Computed values

bare Cu(111) slab, reaction RuO4 → RuO3* + O* at a full inhibitor layer of hexafluoroacetylacetone (enol) (bound by Hhfac → C5HO2F6* + ½ H2; 2.7 per nm²), less one molecule per cell,, lateral cell area: 1.48 nm² / r²SCAN+rVV10 (remark: an unconfirmed saddle; the inhibitors move aside, over an unknown barrier) / reacting Ru-O distance at the transition state 2.27 Å / reacting Ru-Cu distance at the transition state 2.44 Å / reacting O-Cu distance at the transition state 1.95 Å
Ni (single atom) / free-standing pristine 1L InSe / HSE06+rVV10 on r²SCAN+rVV10 geometries (remark: the same calculation in r2SCAN+rVV10 missed its lab check) / adsorption energy at the most stable site, relative to the isolated atom (positive = bound) 2.92 eV / energy at the penetration transition state, referenced to the free atom -1.55 eV
4H-SiC in P63mc, Zn on C's site, 4H polytype, hexagonal (h) C site, charge +1, 3 unpaired electrons, no free-carrier scattering, averaged over directions / r²SCAN + T-matrix and Boltzmann transport (remark: this method missed its lab check on dopants that give free carriers; the defect's scattering is probably a little low; leaves out scattering by the defect's spin or reorientation) / defect concentration at which κ_latt(300 K) is 10% below its defect-free value 1.6e+18 cm⁻³ / defect concentration at which κ_latt(300 K) is 50% below its defect-free value 5.1e+19 cm⁻³
amorphous In-Ga-Zn-O (In:Ga:Zn = 4:1:1), O atom (bonded to 2 In and 2 Ga; 2.62 Å from the defect) at interstitial H (charge -1; as a hydroxyl; nearest metals Zn at 2.2 Å, In at 2.4 Å, In at 2.6 Å, Ga at 2.7 Å and Zn at 3.2 Å) / HSE06 on r²SCAN geometries (remark: such values missed their lab check; a learned potential made the glass; the structure isn't a minimum in HSE06; metals trap two of the electrons, and in HSE06 such forms are almost never as stable as charge +1; includes a lasting rearrangement of the glass; the sign means little, as η is near 1) / C_Q(¹⁷O) -2.31 MHz
BF3 on an initially clean (100) surface of Si0.5Ge0.5 with tilted (buckled) dimers in a p(2×2) arrangement, associative (non-dissociative) adsorption at 0.82 nm⁻² / r²SCAN+rVV10 (remark: one random arrangement of the alloy; at best metastable, as a reacted form is lower in r2SCAN+rVV10) / net charge of the adsorbed species by Bader partitioning -0.08 e / VL shift upon adsorption 0.08 eV
gas-phase reaction GaCl2(NHiPr) → GaHCl2 + HN=CMe2 / transition-state theory on r²SCAN-D4//PBE0-D3(BJ) (remark: not checked against measurements) / log10 of the high-pressure-limit rate constant in s⁻¹ at 200 °C -1.8 / log10 of the high-pressure-limit rate constant in s⁻¹ at 300 °C 0.8 / log10 of the high-pressure-limit rate constant in s⁻¹ at 400 °C 2.7
bare Pt(111) slab, tricarbonyl(trimethylenemethane)ruthenium adsorbed on a full inhibitor layer of acetylacetone (enol) (bound by Hacac → C5H7O2* + ½ H2; 2.4 per nm²), less one molecule per cell,, lateral cell area: 1.67 nm² / r²SCAN+rVV10 (remark: not checked against measurements) / energy of molecular adsorption, with negative values meaning bound -2.78 eV
B–Ar pair (neutral atoms, isolated), lowest electronic state found, relative to the separated-atom limit / scalar-relativistic Hartree-Fock (remark: not checked against measurements) / pair potential V(r) at r = 0.07 Å 11578.6 eV / pair potential V(r) at r = 0.1 Å 6869.5 eV / pair potential V(r) at r = 0.125 Å 4843.5 eV / pair potential V(r) at r = 0.15 Å 3599.4 eV / pair potential V(r) at r = 0.2 Å 2196.1 eV / pair potential V(r) at r = 0.25 Å 1433.8 eV